DFT results

Within r2SCAN+rVV10, Ge2Bi5 [P-3m1] is found to have a ΔE$_{f}$ of 0.10 eV atom⁻¹.